Simulation summary

Formula & Case & Functional & Remark & Result \\
\hline
amorphous Si3N4 with 4.3 NH2 and 4.3 NH per nm² & reaction [C6H5O]* + HfCl4 → Cl* + [C6H5O]HfCl3 at a full inhibitor layer of phenol (bound by phenol → C6H5O* + H*; 1.7 per nm²), 1.16 nm² cell, gas at 10 Pa & transition-state theory on ωB97M-V//r²SCAN+rVV10 & not checked against measurements; its edge-sharing tetrahedra may be unusually reactive; one patch of a glass that a learned potential made; the slab has a lower form; with estimated vibrations & lg(k/s⁻¹) for the reaction starting from the adsorbed state, 250 °C -7.4 \\
a-HfO$_2$ with a surface OH coverage of 6.7 per nm² & reaction HfCl4 → HfCl3* + Cl* at a full inhibitor layer of benzotriazole (bound by benzotriazole + OH* → C6H4N3* + H2O; 4.2 per nm²), less one molecule per cell,, 1.19 nm² of surface per supercell & HSE06-D3(BJ)//r²SCAN+rVV10 & not checked against measurements; from a constrained structure, not a true saddle; one patch of a glass that a learned potential made; the top may be a constrained point on the way into the layer & transition-state energy relative to the separated reactants -0.41 eV; TS energy on the inhibited surface relative to that on the uninhibited surface, each at its best site 1.95 eV \\
clean TiN(100) surface & reaction [C4H11Si]* + Ru(tmm)(CO)3 → [C4H11Si]Ru(tmm)(CO)2* + CO (Ru(tmm)(CO)3 = tricarbonyl(trimethylenemethane)ruthenium) at a full inhibitor layer of butylsilane (bound by SiH3(nBu) → SiC4H11* + ½ H2; 5.6 per nm²), less one molecule per cell,, lateral cell area 1.78 nm², under 10 Pa of gas & transition-state theory on optB88-vdW//r²SCAN+rVV10 & not checked against measurements; from a constrained structure, not a true saddle; the final products' energy is unknown; with estimated vibrations & log10 of the net rate per site in s⁻¹ at 150 °C, for this reaction in the absence of competing ones -50.5; log10 of the net rate per site in s⁻¹ at 250 °C, for this reaction in the absence of competing ones -41.3; log10 of the net rate per site in s⁻¹ at 350 °C, for this reaction in the absence of competing ones -35.1 \\
a-TiO$_2$ with a surface OH coverage of 4.1 per nm² & reaction O-H* + Si(nPr)(OMe)3 → O-Si(nPr)(OMe)2* + MeOH (Si(nPr)(OMe)3 = trimethoxy(propyl)silane), lateral cell area 1.46 nm², under 10 Pa of gas & transition-state theory on optB88-vdW//r²SCAN+rVV10 & r2SCAN+rVV10 missed its lab check on sticking probabilities; one patch of a glass that a learned potential made; the saddle covers only part of the step; the saddle may be that of another motion & lg(k/s⁻¹) for the reaction starting from the adsorbed state, 250 °C 6.6; log10 of the reactive uptake coefficient at 250 °C -0.6 \\
amorphous Al$_2$O$_3$ (7.2 OH per nm²) after chemisorption of cyclopentadienylcobalt dicarbonyl as O-Co(CO)$_2$* at O-H* sites with release of CpH & H2 adsorbed, lateral cell area 1.11 nm², under 10 Pa of gas & transition-state theory on ωB97M-V//r²SCAN+rVV10 & not checked against measurements; one patch of a glass that a learned potential made; the slab has a lower form & log10 θ$_{mol}$,eq (fractional, non-reactive) at 250 °C -8.1 \\
hydroxylated (0001) face of hexagonal wurtzite ZnO with OH in bridging positions at 5.6 groups per nm² & reaction O-H* + Hf(NMe2)4 → O-Hf(NMe2)3* + HNMe2 (Hf(NMe2)4 = tetrakis(dimethylamido)hafnium) at a full inhibitor layer of (dimethylamino)trimethylsilane (bound by SiMe3(NMe2) + H* → SiC3H9* + C2H7N; 2.8 per nm²), less one molecule per cell,, 1.44 nm² of surface per supercell & r²SCAN+rVV10 & other bonds change too; the polar slab has an unscreened field & q$_B$(reacting O, TS) from Bader charge analysis -1.30 e; q$_B$(reacting H, TS) from Bader charge analysis 0.56 e; q$_B$(reacting Hf, TS) from Bader charge analysis 2.53 e; q$_B$(reacting N, TS) from Bader charge analysis -1.19 e \\
bare W(110) & reaction [C8H17S]* + MoCl5 → Cl* + [C8H17S]MoCl4* at a full inhibitor layer of 1-octanethiol (bound by OctSH → C8H17S* + ½ H2; 6.1 per nm²), less one molecule per cell,, 1.48 nm² cell, gas at 10 Pa & transition-state theory on rev-vdW-DF2//r²SCAN+rVV10 & not checked against measurements; from a constrained structure, not a true saddle; the adsorbed precursor is ionized, so this holds only at about one per cell; the top may be a constrained point on the way into the layer; with estimated vibrations & lg(k/s⁻¹) for the reaction starting from the adsorbed state, 400 °C 5.0 \\
bare (100)-oriented Si$_{0.5}$Ge$_{0.5}$ surface reconstructed into a p(2×2) pattern of tilted dimers & Si3H8 adsorbed, 1.22 nm² of surface per supercell & transition-state theory on rev-vdW-DF2//r²SCAN+rVV10 & not checked against measurements; one random arrangement of the alloy & E$_a$(molecular desorption, 250 °C) in the Arrhenius rate law 0.63 eV; log10[k$_{des}$,mol (s⁻¹)] at 150 °C 9.5; log10[k$_{des}$,mol (s⁻¹)] at 250 °C 11.0; log10[k$_{des}$,mol (s⁻¹)] at 350 °C 11.9; log10[k$_{des}$,mol (s⁻¹)] at 450 °C 12.6 \\
bare Ru(0001) & trihydrido(trimethylamine)aluminium adsorbed on a full inhibitor layer of butanethiol (bound by BuSH → C4H9S* + ½ H2; 5.7 per nm²), less one molecule per cell,, 1.57 nm² cell & rev-vdW-DF2//r²SCAN+rVV10 & not checked against measurements & adsorption energy for molecular (undissociated) adsorption, negative if favourable -0.44 eV \\
hexagonal La$_2$O$_3$(0001) surface with a hydroxyl density of 10.0 OH/nm² & reaction [C6H6N]* + MoCl5 → Cl* + [C6H6N]MoCl4 at a full inhibitor layer of aniline (bound by aniline + OH* → C6H6N* + H2O; 3.3 per nm²), 1.20 nm² of surface per supercell & rev-vdW-DF2//r²SCAN+rVV10 & not checked against measurements; from a constrained structure, not a true saddle; the constraint may raise the top; the slab has a lower form; the surface has many forms, and lower ones may exist & transition-state energy relative to the separated reactants -0.48 eV \\
wurtzite CoO(0001) with 5.7 bridging OH per nm² (a model of cobalt's native oxide), carrying the product of Ru(dmbd)(CO)3 → Ru(dmbd)(CO)2* + CO & H2 adsorbed, 1.40 nm² of surface per supercell & r²SCAN+rVV10 & - & shortest distance from the molecule's H to the surface's Co 2.98 angstrom; net QTAIM (Bader) charge of the adsorbed species -0.01 e \\
Mo (110), bare & reaction [C6H13S]* + MoCl5 → Cl* + [C6H13S]MoCl4* at a full inhibitor layer of hexanethiol (bound by HexSH → C6H13S* + ½ H2; 5.9 per nm²), 1.54 nm² of surface per supercell & r²SCAN+rVV10 & not checked against measurements & reaction energy to the adsorbed products, relative to the separated reactants -1.25 eV; reaction energy including product desorption, relative to the separated reactants 0.89 eV \\